Calculated properties

Task: estimate the r2SCAN+rVV10 result for the reaction O-Y(MeCp)2* + H2O → O-Y(MeCp)(OH)* + MeCpH (co-reactant's ligand exchange; following O-H* + Y(MeCp)3 → O-Y(MeCp)2* + MeCpH; the grafted Y is bonded to one O and one OH of the surface) on SiO2(101) (α-cristobalite, 4.9 single silanols/nm²) (1.63 nm² surface cell) (remark: this method missed its lab check on barriers; the path ends above the lowest product, and the step's own rise may be far lower).
Answer: overall barrier (largest rise from any state to a later one, desorption included) 1.83 eV

Task: estimate the RPBE on rescaled rev-vdW-DF2 geometries result for inward migration of hydrogen at the stepped (10-15) surface of ruthenium (9.9 hydrogen adatoms per square nanometer (10 per cell), all left on the surface but the most weakly bound, which moves from its best surface site to its best buried site no deeper than 2.15 Å) (remark: not checked against measurements).
Answer: overall barrier (without zero-point energy) 1.06 eV

Q: What does rev-vdW-DF2 give for inward hopping of N at the Al termination of NiAl(100) (θ_N = 1.5 atoms/nm², lowest surface minimum → lowest subsurface minimum ≤ 2.15 Å deep) (remark: not checked against measurements)?
A: The overall barrier (without zero-point energy) is 2.18 eV, the zero-point correction to the barrier is -0.01 eV and the rate prefactor (300 °C) is 5.6e+12 s⁻¹.

Task: estimate the HSE06-D3(BJ)//r2SCAN+rVV10 result for the etch step (*Si)3Si• + XeF2(g) → (*Si)3SiF + XeF(g) (the dangling bond taking F from XeF2) on H-Si(111) surface with each top Si atom singly terminated (1.15 nm² supercell) (remark: this method missed its lab check on barriers; no saddle was found; other bonds change too; semilocal DFT tends to lower or remove radicals' barriers).
Answer: overall barrier (largest rise from any state to a later one, desorption included) 2.77 eV

Q: What does r2SCAN+rVV10 give for the reaction N-H* + Ni(iPr-amd)2 → N-Ni(iPr-amd)* + HiPr-amd (first ligand exchange; iPr-amd = N,N'-diisopropylacetamidinato) on β-Si3N4(0001) with 6.0 NH2 and 6.0 NH per nm² (1.50 nm² cell) (remark: this method missed its lab check on barriers; a higher saddle may lie on the way; a spin crossing wasn't calculated; the path ends above the lowest product, and the step's own rise may be far lower)?
A: The overall barrier (largest rise from any state to a later one, desorption included) is 1.82 eV.

Task: estimate the r2SCAN+rVV10 result for the reaction O-H* + Zr(NMe2)4 → O-Zr(NMe2)3* + HNMe2 (first ligand exchange) on hydroxylated HfO2(-111) (monoclinic) with 2.3 terminal OH, 2.3 bridging OH and 2.3 H2O per square nanometre (surface cell area 1.31 nm²) (remark: this method missed its lab check on barriers; a barrierless path may exist; includes a rearrangement after desorption; other bonds change too).
Answer: overall barrier (largest rise from any state to a later one, desorption included) 0.01 eV

Task: estimate the HSE06-D3(BJ)//r2SCAN+rVV10 result for the ligand transfer F* + SiHCl(CH3)2 → Cl* + SiHF(CH3)2, which hands Cl to a top Al atom (originally bonded to 5 F) on α-AlF3(11-20) slab (surface unit cell of 1.39 nm²) (remark: r2SCAN+rVV10 missed its lab check on barriers; a lower path may exist; a more strongly bound state lies off this path; the ligand ends on another atom).
Answer: overall barrier (largest rise from any state to a later one, desorption included) 0.90 eV

Q: What does RPBE//r2SCAN+rVV10 give for the reaction O-H* + O-Ga(OH)2* → (O)2Ga(OH)* + H2O (condensation; following O-H* + GaMe3 → O-GaMe2* + CH4 and then O-GaMe2* + H2O → O-GaMe(OH)* + CH4 and then O-GaMe(OH)* + H2O → O-Ga(OH)2* + CH4; the grafted Ga is bonded to one O and one OH of the surface) on hydroxylated β-Ga2O3(010) with 5.8 terminal and 5.8 bridging OH/nm² (surface cell area 1.37 nm²) (remark: not checked against measurements; a higher saddle may lie on the way; may be largely strain; the path ends above the lowest product, and the step's own rise may be far lower)?
A: The overall barrier (largest rise from any state to a later one, desorption included) is 1.10 eV.